1. C$_3$H$_{12}$GaN in R3m, no. 160, P = 4 GPa: r²SCAN+D4 (remark: doubtful) electron effective mass m* 1.67 m₀
2. InPdZrLi in P4/nmm, no. 129, cell parameters taken from LiZrNiIn: HSE06 density of electronic states g(E) within roughly 0.2 eV on either side of the Fermi level 0.376 states/eV per atom